Calculated properties

When PaNH2 (Pmmn) is calculated with r2SCAN meta-GGA, the Vzz(N) is 0.71 ×10²¹ V/m², the asymmetry parameter of the electric field gradient at N is 0.23, the N quadrupolar coupling constant CQ (absolute value) is 0.352 MHz, the highest ν_NQR(N) is 0.284 MHz, the Vzz(H) is -0.48 ×10²¹ V/m² and the asymmetry parameter of the electric field gradient at H is 0.60. We ran r2SCAN+rVV10 on Ta3TeI4Cl3 (P3m1) and found that its Vzz(Cl) is -6.14 ×10²¹ V/m², its asymmetry parameter of the electric field gradient at Cl is 0.18, its Cl quadrupolar coupling constant CQ (absolute value) is 12.1 MHz and its highest ν_NQR(Cl) is 6.10 MHz. We ran r2SCAN meta-GGA on HfZrBiAs (P63mc) and found that its Vzz(Hf) is -5.15 ×10²¹ V/m², its asymmetry parameter of the electric field gradient at Hf is 0.00, its Hf quadrupolar coupling constant CQ (absolute value) is 420 MHz, its highest ν_NQR(Hf) is 89.9 MHz, its Vzz(Zr) is -1.78 ×10²¹ V/m² and its asymmetry parameter of the electric field gradient at Zr is 0.00. We ran r2SCAN meta-GGA on Sr2AcBiO6 (P21/c) and found that its Vzz(Sr) is -6.37 ×10²¹ V/m², its asymmetry parameter of the electric field gradient at Sr is 0.54, its Sr quadrupolar coupling constant CQ (absolute value) is 47.0 MHz, its highest ν_NQR(Sr) is 7.64 MHz, its Vzz(Bi) is 5.34 ×10²¹ V/m² and its asymmetry parameter of the electric field gradient at Bi is 0.94. When EuMg2Sb2 (P-3m1) is calculated with r2SCAN+rVV10, the Vzz(Eu) is -0.21 ×10²¹ V/m², the asymmetry parameter of the electric field gradient at Eu is 0.00, the Eu quadrupolar coupling constant CQ (absolute value) is 4.54 MHz, the highest ν_NQR(Eu) is 1.36 MHz, the Vzz(Mg) is 0.042 ×10²¹ V/m² and the asymmetry parameter of the electric field gradient at Mg is 0.00. When Mg2Ir2Ga (Immm) is calculated with r2SCAN meta-GGA, the Vzz(Mg) is -1.69 ×10²¹ V/m², the asymmetry parameter of the electric field gradient at Mg is 0.53, the Mg quadrupolar coupling constant CQ (absolute value) is 8.12 MHz, the highest ν_NQR(Mg) is 2.32 MHz, the Vzz(Ga) is 18.8 ×10²¹ V/m² and the asymmetry parameter of the electric field gradient at Ga is 0.56. We ran r2SCAN meta-GGA on La2IrPdAg (P4/nmm) and found that its Vzz(Pd) is -12.5 ×10²¹ V/m², its asymmetry parameter of the electric field gradient at Pd is 0.00, its Pd quadrupolar coupling constant CQ (absolute value) is 200 MHz, its highest ν_NQR(Pd) is 59.9 MHz, its Vzz(Ag) is 3.84 ×10²¹ V/m² and its asymmetry parameter of the electric field gradient at Ag is 0.00. We ran r2SCAN meta-GGA on Ca2AgAu (Amm2) and found that its Vzz(Ag) is 5.72 ×10²¹ V/m² and its asymmetry parameter of the electric field gradient at Ag is 0.84. When LaAu2Ga2 (P4/nmm) is calculated with r2SCAN meta-GGA, the Vzz(La) is 4.73 ×10²¹ V/m², the asymmetry parameter of the electric field gradient at La is 0.00, the La quadrupolar coupling constant CQ (absolute value) is 23.6 MHz and the highest ν_NQR(La) is 5.05 MHz. When C8H2CrN2O5 (C2/c) is calculated with r2SCAN+rVV10, the Vzz(Cr) is -0.56 ×10²¹ V/m², the asymmetry parameter of the electric field gradient at Cr is 0.89, the Cr quadrupolar coupling constant CQ (absolute value) is 2.05 MHz and the highest ν_NQR(Cr) is 1.15 MHz. We ran r2SCAN meta-GGA on Mg14GaBi (Amm2) and found that its Vzz(Ga) is 6.17 ×10²¹ V/m², its asymmetry parameter of the electric field gradient at Ga is 0.01, its Ga quadrupolar coupling constant CQ (absolute value) is 25.5 MHz, its highest ν_NQR(Ga) is 12.8 MHz, its Vzz(Bi) is -9.79 ×10²¹ V/m² and its asymmetry parameter of the electric field gradient at Bi is 0.52. When Sc2Cr2Co15 (R-3m) is calculated with r2SCAN meta-GGA, the Vzz(Sc) is 2.76 ×10²¹ V/m², the asymmetry parameter of the electric field gradient at Sc is 0.00, the Sc quadrupolar coupling constant CQ (absolute value) is 14.7 MHz, the highest ν_NQR(Sc) is 3.15 MHz, the Vzz(Cr) is 4.69 ×10²¹ V/m² and the asymmetry parameter of the electric field gradient at Cr is 0.00.